DFT results

Calculations on the (010) MnFeP2 surface (Pmn2_1) (film thickness 15.5 Å) with DFT-PBEsol yield a nearest-neighbor distance averaged over all atoms of 2.228 Å, a slab thickness between the outermost nuclei of 14.75 Å and a minimum atomic pair distance r_min of 2.220 Å. With PET-OMat-S (machine-learned potential), we obtain for the (100) MnP-type NiGe surface (film thickness 5.4 Å) a surface energy of 1.52 J/m². Calculations on Si4SnGe3 (Fmm2) with DFT-PBE yield a heat of formation of 0.06 eV/atom. Calculations on the (100) TaNbSe8 surface (P422) (film thickness 11.8 Å) with DFT-PBE yield a WF of 5.27 eV. Calculations on Si8CGe7 (P1) with DFT (LDA) yield a computed maximum bandgap in the neighbourhood of the Fermi energy of 0.303 eV and a computed ε(lowest unoccupied) − ε(highest occupied) of 0.303 eV. With DFT (LDA), we obtain for a (0001)-cut slab of Ti3Pb (approximately 10 Å thick, with Sn on the outermost Pb sites) a magnetization M of 0.12 Bohr magnetons per atom. With DFT-PBEsol, we obtain for a (0001)-cut slab of TaSi2 (approximately 9 Å thick, with As on the outermost Si sites) a WF of 4.48 eV. Calculations on the (100) Ni2GaBi surface (Pmn2_1) (film thickness 4.0 Å) with DFT (LDA) (remark: doubtful: the k-mesh, or the interpolation on it, may be too coarse) yield a DOS near E_F (about ±0.2 eV) of 0.774 states/eV per atom. Calculations on the (100) NbW surface (Cmmm) (film thickness 6.4 Å) with DFT-PBEsol yield a nearest-neighbor distance averaged over all atoms of 2.644 Å, a slab thickness between the outermost nuclei of 4.763 Å and a minimum atomic pair distance r_min of 2.608 Å. With DFT (LDA), we obtain for Mg2Cu3Ag (R-3m) a DOS near E_F (about ±0.4 eV) of 0.394 states/eV per atom. Calculations on the (11-20) MgZn3O4 surface (P3m1) (film thickness 6.6 Å) with DFT-PBE yield an electron affinity of 4.10 eV. Experimentally, Ni3Pt (Pm-3m) has a saturation moment per atom of 0.38 μB (Cu3Au type (L1_2), ordered, annealed, ordered; extrapolated to 0 K). With DFT-PBE, we obtain for L12 Ni3Pt a magnetization M of 0.61 Bohr magnetons per atom.